Task: estimate the r2SCAN result for the Ti₄Rh₃(213̄0) surface in R3̄.
Answer: surface energy per unit area 2.04 J/m2

Task: estimate the r2SCAN result for the Zr₂CuSb₃(0 0 1) surface in P4̄m2.
Answer: r2SCAN molecular adsorption energy of NH₃ -0.67 eV

Task: estimate the r2SCAN result for the AlTaO₄(1 1 1̄) surface in P2/c.
Answer: surface energy per unit area 1.17 J/m2

Task: estimate the r2SCAN result for the (30-31) surface of WRh3 in P63/mmc.
Answer: surface energy per unit area 2.82 J/m2

Task: estimate the PBEsol result for Cu₃₂MgHg₁₅O₆₄ in I4̄.
Answer: E_form -0.52 eV atom⁻¹

Q: What does the study of adsorption in HSE06+D4 (starting from r²SCAN+rVV10's structures) give for the BiScS₃(112̄0) surface in R3c?
A: The CO adsorption energy (HSE06+D4) is -0.70 eV.

Task: estimate the r2SCAN result for Nb in dilute solid solution in Fe₃Co in P4/mmm.
Answer: Nb solution enthalpy 0.60 eV, solution energy of Nb at the solubility limit 0.65 eV and Nb impurity relaxation volume Ω_rel 6.5 Å3

Q: What does r²SCAN+rVV10 give for Bi₂SnSe₄ in R3̄m?
A: The E_form is -0.44 eV atom⁻¹.

Q: What does HSE06 give for Mg₄Te₃S in Pmn2₁?
A: The calculated minimum direct band gap is 3.35 eV and the calculated E_g (with SOC) is 3.13 eV.

Task: estimate the r²SCANh result for Sr₁₅RhGe₁₆O₄₈ in Fmm2 (remark: the magnetic order is undecided).
Answer: net magnetization 0.04 μB/atom

Q: What does r2SCAN give for the MgAlSi(2 1 0) surface in Pnma?
A: The r2SCAN molecular adsorption energy of NH₃ is -0.99 eV.

Task: estimate the r²SCAN+rVV10 result for Ba4CeO6 in R-3c.
Answer: E_form -3.10 eV atom⁻¹

Task: estimate the r2SCAN result for AgCu7Ga8O16 in P1.
Answer: E_form -1.33 eV atom⁻¹

Q: What does r2SCAN give for the beta-Li₃VO₄(1 2 0) surface?
A: The surface energy per unit area is 0.56 J/m2.

Q: What does r²SCAN+DMFT at 600 K, paramagnetic give for orthorhombic perovskite CaVO₃ (double counting: following, kelvin: 600)?
A: The PM-state E_gap (DMFT) is 0.0 eV.

Task: estimate the r2SCAN result for the In₇GaSi₈O₂₈(1 0 0) surface in C2.
Answer: E_vac − E_VBM 8.11 eV